Computed values

When solid In2(C2H6NO)2(Me)4 (C2H6NO has SMILES CN(C)[O-]) (hypothetical molecular crystal, P21/c, primitive cell containing 2 f.u., structure prototype: the Ga analog) is calculated with rev-vdW-DF2 (remark: the real compound may be bridged, and far less volatile), the shortest intermolecular In···C distance is 4.12 Å.